First-principles data

According to DFT (r2SCAN), an O atom (bonded to 3 Ga; 3.89 Å from the defect) at an O vacancy holding two H (charge +2; as one H on metal and a hydroxyl; the missing O was bonded to 3 Ga; nearest metals Ga at 1.7 Å, Ga at 2.1 Å, Ga at 2.9 Å, Ga at 3.3 Å and Ga at 3.4 Å) in amorphous Ga2O3 (remark: such values missed their lab check; a learned potential made the glass) has a quadrupole coupling C_Q of ¹⁷O of 5.43 MHz and a field-gradient asymmetry η of 0.45.

According to HSE06 on r²SCAN geometries, an O atom (bonded to 3 In and 1 Ga; 3.45 Å from the defect) at an O vacancy (charge +2; the missing O was bonded to 2 In and 1 Ga; nearest metals In at 1.9 Å, In at 2.3 Å, Ga at 2.6 Å, Ga at 3.1 Å and In at 3.2 Å) in In-Ga-O in the amorphous phase (In:Ga at. ratio 1:1) (remark: such values missed their lab check; a learned potential made the glass) has a quadrupole coupling C_Q of ¹⁷O of -2.73 MHz.